First-principles data

When alpha-SrTa2O6 is calculated with HSE06 hybrid DFT, the lowest antisite pair formation energy is 5.55 eV.

When stannite Cu2CdSnS4 (I-42m) (elements: metals) is calculated with r2SCANh, the lowest antisite pair formation energy is 0.30 eV.

We ran r2SCAN meta-GGA on Rh2PtSn4 (C2/m) (elements: metals) and found that its lowest antisite pair formation energy is 0.21 eV.

We ran r2SCAN meta-GGA on kesterite-type Cu2ZnSiTe4 (elements: metals) and found that its lowest antisite pair formation energy is 0.19 eV.

When MgHgTe2 (I-42d) (elements: metals) is calculated with r2SCAN meta-GGA, the lowest antisite pair formation energy is -0.03 eV.

When KLuZnSe3 (Cmcm) is calculated with r2SCAN meta-GGA, the lowest antisite pair formation energy is 2.00 eV.

When TbPd5Sb (P4/mmm) is calculated with r2SCAN meta-GGA, the lowest antisite pair formation energy is 2.14 eV.

We ran r2SCAN meta-GGA on Hf2FeGe2 (C2/m) and found that its lowest antisite pair formation energy is 1.70 eV.

When Th2ScGa2 (P4/mbm) is calculated with r2SCAN meta-GGA, the lowest antisite pair formation energy is 0.80 eV.

We ran r2SCAN meta-GGA on FePt4 (I4/m) and found that its lowest antisite pair formation energy is -0.31 eV.

When ordered Mg0.5Zn0.5Te (P-4m2) is calculated with r2SCAN meta-GGA, the lowest antisite pair formation energy is -0.07 eV.

When As2TeSe2 (C2/m) is calculated with r2SCAN+rVV10, the lowest antisite pair formation energy is 0.69 eV.

When Y3GaTe2 (C2/m) (elements: metals) is calculated with r2SCAN meta-GGA, the lowest antisite pair formation energy is 0.34 eV.

When Mn2Al (I4/mmm) is calculated with r2SCAN meta-GGA, the lowest antisite pair formation energy is 0.40 eV.

We ran r2SCAN meta-GGA on GdCoAl5 (P4/mmm) and found that its lowest antisite pair formation energy is 2.92 eV.

We ran r2SCAN+rVV10 on Y3SnSe2 (C2/c) and found that its lowest antisite pair formation energy is 6.63 eV.

When BeCdSi2P4 (I-4) is calculated with HSE06 hybrid DFT, the lowest antisite pair formation energy is -0.14 eV.

We ran r2SCAN meta-GGA on Ni3Si (Pm-3m) and found that its lowest antisite pair formation energy is 1.54 eV.

When wurtzite-stannite Cu2MgSiSe4 is calculated with HSE06 hybrid DFT, the lowest antisite pair formation energy is 0.29 eV.

We ran r2SCAN meta-GGA on B19 MoRh (Pmma) and found that its lowest antisite pair formation energy is 0.90 eV.

When full-Heusler Ni2HfSn (elements: metals) is calculated with r2SCAN meta-GGA, the lowest antisite pair formation energy is 2.79 eV.

We ran r2SCAN+rVV10 on Mg2CdTe3 (Cc) and found that its lowest antisite pair formation energy is 0.00 eV.

We ran r2SCAN meta-GGA on MnPdGe (P-62m) and found that its lowest antisite pair formation energy is 0.58 eV.

We ran r2SCAN meta-GGA on Fe5Sn (P-3m1) and found that its lowest antisite pair formation energy is 0.18 eV.

We ran r2SCAN meta-GGA on MnPd4 (I4/m) and found that its lowest antisite pair formation energy is 0.20 eV.

We ran r2SCAN meta-GGA on Fe6CoAl (R3m) (elements: metals) and found that its lowest antisite pair formation energy is -0.07 eV.

We ran DFT (PBEsol) on L21 Pd2ZrIn (elements: metals) and found that its lowest antisite pair formation energy is 1.37 eV.

When Ti5Rh6Ge (P2/m) is calculated with r2SCAN meta-GGA, the lowest antisite pair formation energy is 0.20 eV.

We ran r2SCAN meta-GGA on Li3LaAs2 (P-3m1) and found that its lowest antisite pair formation energy is 2.47 eV.

When SrAu2Zn4 (Pnma) (elements: metals) is calculated with r2SCAN meta-GGA, the lowest antisite pair formation energy is 0.09 eV.

We ran r2SCAN meta-GGA on PdSbSe (P213) and found that its lowest antisite pair formation energy is 2.27 eV.

We ran r2SCAN meta-GGA on VCo2B4 (Immm) (elements: metals) and found that its lowest antisite pair formation energy is 2.87 eV.